DFT results

## ZnSe, vacancy–N complex (Vac_Se–N_Se), in its lowest form at each charge
DD-r²SCAN results
remark: not checked against measurements
transition level above valence band (+1/-1): 1.89 eV
pressure coefficient of the transition level's height above the valence band (+1/-1): -135 meV/GPa
pressure coefficient of the transition level's depth below the conduction band (+1/-1): 205 meV/GPa